1. silicon, O_i–Pt_Si complex, ground-state configuration in each charge state: HSE06 minimum eigenvalue of the elastic dipole tensor P(q = -1), electron chemical potential at the VBM (positive for a defect that expands the host) -2.9 eV, P2 (principal elastic dipole components ordered P1 ≤ P2 ≤ P3, positive = expansive), q = -1, EF = E_VBM 2.3 eV, largest elastic dipole eigenvalue at charge -1, Fermi energy at the valence-band maximum (positive if the lattice expands) 19.4 eV
2. gas-phase dissociative ionization e⁻ + CoCp(CO)(OH2) → Co(CO)(OH2) + Cp⁺ + 2 e⁻: r²SCAN-D4//ωB97X-D3(BJ) (remark: not checked against measurements; a ground state's spin is unsure) thermochemical reaction threshold ΔE(0 K) 11.13 eV
3. adsorbate-free AlN(10-10), ordered monolayer of the phosphonic acid C6H2F5O3P (R-PO(OH)2 → RPO3H* + H*, R = pentafluorophenyl, H* on a surface anion), molecular coverage 4.32 nm⁻², 2 per periodic cell: rev-vdW-DF2 (remark: protons moved, so the layer isn't quite the equation's product; the molecules pull a cation off the surface, and may etch it) average number of molecule–surface bonds 3 per molecule, average distance from the adsorbate's O to the surface Al atoms it is bonded to 1.84 Å
4. Sc adatom on free-standing monolayer 2H-MoSe2: HSE06 (remark: the same atoms are lower as another defect; the spin is unsure; such sites, shapes and spins missed their lab check) net spin polarization N_↑ − N_↓ in the -1 charge state 0.0 μB
5. amorphous InGaZnO_x (In/Ga/Zn molar ratio 1/1/2), Zn atom (bonded to 4 O; 3.25 Å from the defect) at interstitial H (charge -1; as a hydroxyl; nearest metals Ga at 2.3 Å, Ga at 2.4 Å, In at 2.8 Å, In at 2.8 Å and Zn at 2.9 Å): LAK on r²SCAN geometries (remark: such values missed their lab check; a learned potential made the glass; it may ionize in a larger cell; metals trap two of the electrons, and in HSE06 such forms are almost never as stable as charge +1; includes a lasting rearrangement of the glass) ⁶⁷Zn NMR quadrupolar coupling parameter C_Q 12.0 MHz
6. In2O3 (Ia-3) with Sb on 1.56% of the In sites (4.8×10²⁰ cm⁻³), periodic array of neutral dopants, site beside 6 O, at the undoped r2SCAN lattice, no spin-orbit coupling: r2SCAN (remark: not checked against measurements) doping-induced valence band edge shift (aligned at the host cores) -0.017 eV, spectral weight retained by the valence band edge 92 %, Sb character of the VBM 0.0 %, ΔEC on doping (host-core aligned) -0.116 eV, spectral weight retained by the conduction band edge 97 %, Sb-projected weight of the conduction-band edge 2.4 %
7. gaseous CoCp(N2), name: (cyclopentadienyl)(dinitrogen)cobalt: G0W0@ωB97X-D3(BJ)//ωB97X-D3(BJ) (remark: not checked against measurements) EB of occupied level 19 (numbered from the HOMO, degenerate levels grouped) 20.0 eV, EB of occupied level 20 (numbered from the HOMO, degenerate levels grouped) 22.1 eV, EB of occupied level 21 (numbered from the HOMO, degenerate levels grouped) 26.6 eV, EB of occupied level 22 (numbered from the HOMO, degenerate levels grouped) 34.7 eV
8. Al2SbAs [P-4m2], interstitial Ni, an ordered alloy, with the pure elements as reservoirs: rev-vdW-DF2 with HSE06 band edges (remark: a lower state may be missing; not checked against measurements) E_form (EF at midgap) 1.08 eV, energetically most favorable charge state, Fermi level halfway between VBM and CBM 0.00 e
9. substitutional aluminum (Al_Hf) near the interface in an amorphous HfO2-on-Al2O3 stack, both layers amorphous, at a depth of 2.2 Å in amorphous HfO2 from interface 2, 6-fold coordinated by O: HSE06 (remark: one site in one model; involves a charge at which the stack's own anions bond to each other; not converged with the cell's size; this method missed its lab check; includes rebonding) ΔQ (+1/-1) 11.1 amu^½ Å
10. HCOOH(ads) → COOH(ads) + H(ads) on Me-amd-precovered (3.1 nm⁻²) Ru(0001), 1.59 nm² cell, Me-amd: N,N'-dimethylacetamidinate: rev-vdW-DF2 (remark: this method missed its lab check on clean surfaces' barriers; any barrier to entering the layer is left out) transition-state level on the energy profile, with the gas-phase reactant as zero -0.10 eV
11. silicon substituting for germanium in a free-standing black-phosphorus-like puckered GeS monolayer: r²SCAN+rVV10 (remark: one charge is never the lowest in HSE06 (negative U); such values missed their lab check) acceptor ionization energy (0/-1) 2.25 eV, (0/-1) level's depth below the conduction band minimum -0.27 eV, CTL (0/-1) w.r.t. vacuum -3.08 eV
12. 4H-silicon carbide, Ag_Si, 4H polytype, charge 0, spin 3/2, on the hexagonal site of Si, about C3v symmetry, nucleus: C with 3 Si at 1.85 Å and 1 Ag at 2.15 Å, 2.15 Å from the atom with the most spin, mean of 4 alike: PBEsol on HSE06 geometries ¹³C Fermi contact term a 9.89 MHz, b(¹³C) (where A∥ = a + 2b) 10.4 MHz, integrated spin magnetization in the atom's Voronoi volume 0.379 electrons
13. gaseous Fe(C12H28N2)Cl2 (C12H28N2 has SMILES CN(CCN(C)C(C)(C)C)C(C)(C)C), from the crystal with space group C2/c, 2 formula units per primitive cell: r²SCAN on an unrelaxed geometry taken from a crystal energy of the S = 1 state relative to the S = 2 state 118 kJ mol⁻¹, energy of the S = 0 state relative to the S = 2 state 250 kJ mol⁻¹
14. H-passivated Si0.5Ge0.5(100)-2×1 surface with one H atom per dimer atom, band of the C-H stretch of CH2 bonded to C and N (the higher in wavenumber of 2 such; 2 modes per cell) at the reacting site after the step Si-H* + Hf(NEtMe)4 → Si-Hf(NEtMe)3* + HNEtMe, 1.2 nm² supercell: PBEsol (remark: not checked against measurements; one random arrangement of the alloy; the product may have lower forms; rough, from few k-points) infrared band strength per cell, summed over the two in-plane axes 20 km/mol
15. substitutional Mg on the W site in amorphous Ta40W35Si25, mean value over the sites sampled: r2SCAN (remark: not checked against measurements; a learned potential made the glass; only 2 sites gave a value) energy of substitution with Mg and W chemical potentials taken from the bulk elements 0.78 eV
16. gas-phase protolysis InCp + CH3OH → In(CH3O) + CpH: PBE0-D3(BJ)//ωB97X-D3(BJ) (remark: the same calculation in ωB97M-V missed its lab check on activation energies; the saddle lies below the separated products) activation enthalpy ΔH‡ at 298 K for the singlet pathway from isolated reactants 48.7 kJ mol⁻¹